CaCu2O4 (#88), metal: Li, role: cathode | r2SCAN meta-GGA | average discharge voltage to a 1.5 V cutoff vs. Li metal 2.29 V | specific capacity for lithium down to 1.5 V 696 mAh/g | ΔV/V (Li half-cell, discharged to 1.5 V) 60 %